Calculated properties

Al diffusion along the Σ11 (332)[1-10] symmetric tilt grain boundary in fcc Cu was studied in RPBE (remark: the same calculation in r2SCAN missed its lab check; may depend on the cell's width), where its migration energy of the Al interstitial or interstitialcy along [11-3] equals 1.06 eV.